First-principles data

With GGA-PBEsol, we obtain for AsO<sub>6</sub>PbSb (space group P312) a lattice parameter along the a axis of 5.151 Å, a unit-cell parameter c of 5.409 Å, a calculated density of 6.678 g cm⁻³, a nearest-neighbor distance averaged over all atoms of 1.964 Å, a minimum first-shell coordination distance d<sub>min</sub> of Sb of 2.006 Å and a first-shell Sb bond distance (max.) of 2.006 Å.
With PBE+D3(BJ), we obtain for GaSbSeTe<sub>2</sub> (space group R3m) a lattice parameter along the a axis of 4.051 Å, a unit-cell parameter c of 28.50 Å, a calculated density of 6.465 g cm⁻³ and a nearest-neighbor distance averaged over all atoms of 2.845 Å.
With r2SCAN+D3(BJ), we obtain for GeS<sub>2</sub> (space group Ibam) a lattice parameter along the a axis of 5.938 Å, a cell length b of 8.916 Å, a unit-cell parameter c of 5.855 Å, a calculated density of 2.930 g cm⁻³, a nearest-neighbor distance averaged over all atoms of 2.227 Å and a minimum first-shell coordination distance d<sub>min</sub> of Ge of 2.227 Å. Experiment gives GeS2 (orthorhombic, Fdd2) a density of 2.94 g/cm³ (287 K).
With GGA-PBE, we obtain for Au4In3Sn (space group Pmm2) (-2.4% uniaxial strain along [001]) a lattice parameter along the a axis of 3.833 Å, a cell length b of 4.386 Å, a unit-cell parameter c of 10.48 Å, a calculated density of 11.79 g cm⁻³, a nearest-neighbor distance averaged over all atoms of 2.801 Å and a minimum first-shell coordination distance d<sub>min</sub> of Au of 2.791 Å.
Calculations on Co<sub>3</sub>Ge<sub>2</sub>Mn<sub>3</sub> (space group Amm2) with GGA-PBE yield a lattice parameter along the a axis of 4.150 Å, a cell length b of 5.180 Å, a unit-cell parameter c of 8.750 Å, a calculated density of 8.596 g cm⁻³ and a nearest-neighbor distance averaged over all atoms of 2.493 Å.
With GGA-PBEsol, we obtain for Bi<sub>3</sub>Ni<sub>4</sub>Sb (space group P-6m2) a lattice parameter along the a axis of 4.051 Å, a unit-cell parameter c of 10.34 Å, a calculated density of 11.11 g cm⁻³, a nearest-neighbor distance averaged over all atoms of 2.606 Å, a minimum first-shell coordination distance d<sub>min</sub> of Sb of 2.643 Å and a first-shell Sb bond distance (max.) of 2.643 Å.
Calculations on N<sub>5</sub>Sc<sub>4</sub>Y (space group R-3m) ((10-10) biaxial strain, ε = +0.8%) with GGA-PBEsol yield a lattice parameter along the a axis of 3.212 Å, a unit-cell parameter c of 39.69 Å, a calculated density of 4.731 g cm⁻³, a nearest-neighbor distance averaged over all atoms of 2.263 Å, a minimum first-shell coordination distance d<sub>min</sub> of Y of 2.359 Å and a first-shell Y bond distance (max.) of 2.366 Å.
With GGA-PBE, we obtain for hexagonal CdS a lattice parameter along the a axis of 4.189 Å, a unit-cell parameter c of 6.817 Å, a calculated density of 4.632 g cm⁻³ and a nearest-neighbor distance averaged over all atoms of 2.561 Å. Experimentally, it has a = 4.14, c = 6.75 Å (wurtzite) and a density of 4.82 g/cm³ (greenockite, hexagonal).